## Sn$_3$SeTe$_2$ (P-3m1), (10-10) facet, 7.6 Å film
GGA-PBE results
remark: doubtful: it includes the strain energy of another functional's geometry
surface energy: 0.23 J/m2

## GaCaLiAs$_2$ (P3m1), (11-20) facet, 8.3 Å film
revPBE+D3(BJ) results
remark: doubtful: it includes the strain energy of another functional's geometry
surface energy: 0.99 J/m2

## Pb$_4$InTe$_5$ (I4/mmm), (110) facet, 9.6 Å film
GGA-PBEsol results
surface energy: 0.27 J/m2

## WZ indium arsenide, (11-20) facet, 4.3 Å film
LDA results
surface energy: 0.52 J/m2
experiment: InAs (F-43m): surface energy = 0.43 J/m² (single crystal, (110) face, indentation)

## FeNi (P4/mmm), (110) facet, 5.1 Å film
SevenNet-l3i5 (machine-learned potential) results
surface energy: 2.20 J/m2

## PdPtSi$_2$ (Pmn2$_1$), (100) facet, 7.1 Å film
GGA-PBEsol results
remark: doubtful: it includes the strain energy of another functional's geometry
surface energy: 1.63 J/m2

## Ni$_2$LaSi (R-3m), (11-20) facet, 4.0 Å film
MACE-MPA-0 (machine-learned potential) results
surface energy: 1.33 J/m2

## iron (Fe) (Fm-3m), (001) facet, 5.1 Å film
GGA-PBEsol results
remark: doubtful
surface energy: 3.94 J/m2
experiment: Fe (δ, Im-3m): mean surface energy = 2.08 J/m² (polycrystal)

## W$_2$GeSi$_3$ (Cmmm), (010) facet, 7.9 Å film
PET-OMAD-S (machine-learned potential) results
surface energy: 2.19 J/m2

## In$_2$YN$_3$ (Immm), (001) facet, 5.0 Å film
GGA-PBE results
surface energy: 1.91 J/m2

## chalcopyrite silver aluminum sulfide, (110) facet, 4.0 Å film
GGA-PBEsol results
surface energy: 0.45 J/m2

## cubic CsO$_4$Cl, (001) facet, 4.0 Å film
GGA-PBEsol results
surface energy: 0.10 J/m2

## BiSb$_3$S$_2$Te$_4$ (Cm), (010) facet, 6.3 Å film
GGA-PBE results
remark: doubtful: the cells may differ in a second way, such as a distortion that only some of them made, so their differences needn't come from the stated change
surface energy: 0.33 J/m2

## AlRhCo2 (Pmmm), (110) surface, 6.3 Å film
LDA results
remark: doubtful: it includes the strain energy of another functional's geometry
surface energy: 2.30 J/m2

## antifluorite Mg2Sn (Fm-3m), (111) surface, 7.8 Å film
PBE+D3(BJ) results
remark: doubtful: the cell isn't fully relaxed
surface energy: 0.64 J/m2

## ZnMg$_5$O$_6$ (C2/m), (100) facet, 6.4 Å film
MACE-MPA-0+D3(BJ) (machine-learned potential) results
surface energy: 1.23 J/m2

## ReTiSi (P-62m), (10-10) facet, 13.8 Å film
GGA-PBE results
surface energy: 2.75 J/m2

## GaAlO3 (R3c), (11-20) surface, 9.8 Å film
GGA-PBE results
remark: doubtful: it includes the strain energy of another functional's geometry
surface energy: 1.59 J/m2

## GaAlNP (R3m), (11-20) surface, 3.5 Å film
GGA-PBEsol results
remark: doubtful: it includes the strain energy of another functional's geometry
surface energy: 0.57 J/m2

## Pd2Si (P-62m), (10-10) surface, 11.2 Å film
PET-OMAD-S (machine-learned potential) results
surface energy: 1.69 J/m2

## NiPtGeSi (P2$_1$), (100) facet, 4.9 Å film
PET-OMat-S (machine-learned potential) results
surface energy: 0.63 J/m2

## YB4 (P4/mbm), (100) surface, 7.1 Å film
GGA-PBE results
surface energy: 2.41 J/m2

## CuBa$_2$O$_3$ (Immm), (010) facet, 8.2 Å film
GGA-PBEsol results
surface energy: 0.69 J/m2

## InGa2As3 (Imm2), (100) surface, 8.2 Å film
GGA-PBEsol results
surface energy: 0.61 J/m2